Computed values

Ti₅MnIr₆ [#10], tantalum on the titanium site (next to 8 Ir and 4 Ti), 1 in 10 | PET-OMat-S (machine-learned potential) (remark: not the ground state) | substitution energy E_sub 0.73 eV
BaTl2S2 [R-3m], Zn substituting for Tl, 1 in 14 | BEEF-vdW (remark: doubtful: it includes the strain energy of another functional's geometry) | substitution energy E_sub 1.11 eV
Zr₄CN₃ [#123], germanium on the carbon site, 1 in 4 | DFT (LDA) (remark: doubtful: it includes the strain energy of another functional's geometry) | substitution energy E_sub 3.87 eV
RbCu₂Br₃ [#63], iodine on the bromine site (4-fold site), 1 in 12 | WC (remark: doubtful: it includes the strain energy of another functional's geometry) | substitution energy E_sub 0.29 eV
ScAlTiO₅ [#36], nitrogen on the oxygen site (site 4 of 5), 1 in 30 | DFT-PBEsol | substitution energy E_sub 5.44 eV
GdTaO₄ [#13], germanium on the tantalum site, 1 in 4 | DFT-HSE06 (remark: doubtful: it includes the strain energy of another functional's geometry) | substitution energy E_sub 7.52 eV
HfTa₅C₆ [#164], tungsten on the hafnium site, 1 in 4 | DFT-HSE06 (remark: doubtful) | substitution energy E_sub 2.78 eV
L12 CrPt₃ [#221], hafnium on the chromium site, 1 in 8 | DFT-PBEsol | substitution energy E_sub -3.07 eV
RuO2 [P42/mnm], Si substituting for O, 1 in 16 | DFT-PBEsol | substitution energy E_sub 4.78 eV
Mg₂NiBr₆ [#12], sulfur on the bromine site (next to 2 Mg and 1 Ni), 1 in 18 | DFT-r2SCAN (remark: doubtful: it includes the strain energy of another functional's geometry) | substitution energy E_sub 2.11 eV
MgCd₅S₆ [#146], zinc on the cadmium site (site 3 of 3), 1 in 20 | DFT-PBEsol | substitution energy E_sub -0.25 eV
Hf3FeRh2 [P4/mmm], Ag substituting for Rh, 1 in 8 | DFT-r2SCAN (remark: doubtful) | substitution energy E_sub 2.25 eV
ordered In₀.₅Ga₀.₅P₀.₂₅As₀.₇₅ [#115], beryllium on the gallium site, 1 in 8 | PET-OMat-S+D3(BJ) (machine-learned potential) | substitution energy E_sub 0.54 eV
CoNi₃Cu₄ [#99], magnesium on the copper site (site 2 of 3), 1 in 16 | DFT-PBEsol | substitution energy E_sub -0.13 eV
IrRh [#166], copper on the iridium site, 1 in 16 | DFT (LDA) (remark: doubtful: it includes the strain energy of another functional's geometry) | substitution energy E_sub 0.25 eV
ordered Ga₀.₅Al₀.₅Te [#187], zinc on the gallium site, 1 in 8 | r²SCAN+D3(BJ) (remark: doubtful) | substitution energy E_sub 0.43 eV
YPd₅Ga [#123], tin on the gallium site, 1 in 4 | r²SCAN+SOC | substitution energy E_sub 0.17 eV
CrVO4-type InPO₄, silicon on the indium site, 1 in 6 | DFT-PBEsol | substitution energy E_sub 0.25 eV
ZrS₃ [#11], gallium on the sulfur site (site 2 of 3), 1 in 36 | optB88-vdW (remark: doubtful: it includes the strain energy of another functional's geometry) | substitution energy E_sub 1.27 eV
ordered Sn₀.₁₈₇₅Ge₀.₁₈₇₅Si₀.₆₂₅ [#8], gallium on the germanium site (site 1 of 3), 1 in 6 | r²SCAN+rVV10 (remark: doubtful: it includes the strain energy of another functional's geometry) | substitution energy E_sub 0.17 eV
ordered CdS₀.₇₅Se₀.₂₅ [#160], mercury on the cadmium site (site 1 of 8), 1 in 24 | DFT-r2SCAN | substitution energy E_sub 1.20 eV
N₅S₅Cl [#15], phosphorus on the nitrogen site (site 1 of 3), 1 in 20 | HSE06+D3(BJ) (remark: doubtful: it includes the strain energy of another functional's geometry) | substitution energy E_sub 0.16 eV
CoNi7 [P-6m2], Cu substituting for Ni (site 1 of 3), 1 in 21 | DFT-HSE06 (remark: doubtful: it includes the strain energy of another functional's geometry) | substitution energy E_sub -1.69 eV
SrZrPI [#160], sodium on the strontium site, 1 in 7 | SevenNet-l3i5 (machine-learned potential) | substitution energy E_sub 0.71 eV
MgMnAu2 [P4/mmm], V substituting for Mn, 1 in 8 | PET-OMat-S (machine-learned potential) | substitution energy E_sub 0.42 eV
Pd₁₃Ag₃ [#38], copper on the palladium site (site 5 of 7), 1 in 26 | DFT-r2SCAN | substitution energy E_sub -0.10 eV
Ga₃NPAs [#8], sulfur on the arsenic site (site 1 of 2), 1 in 6 | DFT-HSE06 (remark: doubtful: it includes the strain energy of another functional's geometry) | substitution energy E_sub -0.05 eV
GeSe₂ [#122], silicon on the germanium site, 1 in 16 | PET-OMat-S (machine-learned potential) | substitution energy E_sub -0.52 eV
Nb₃Al₂C [#213], lead on the niobium site, 1 in 24 | optB88-vdW (remark: doubtful: it includes the strain energy of another functional's geometry) | substitution energy E_sub 4.56 eV
LiNbO3-type ZnSnO3 [R3c], Na substituting for Sn, 1 in 8 | DFT-PBEsol | substitution energy E_sub 5.78 eV
LaScNiS₃ [#11], phosphorus on the sulfur site (4-fold site), 1 in 12 | DFT-PBEsol | substitution energy E_sub 0.99 eV
LuAuAl [P31m], Hf substituting for Lu, 1 in 9 | r²SCAN+rVV10+SOC (remark: doubtful: it includes the strain energy of another functional's geometry) | substitution energy E_sub 0.71 eV